According to HSE06 hybrid DFT, a (10-11)-oriented V<sub>2</sub>Fe<sub>3</sub>Ge<sub>2</sub> surface in R3m (Ge-terminated, with Fe, V, Fe, Ge and Fe beneath, from the bulk band edges) has an ionization potential of 4.94 eV.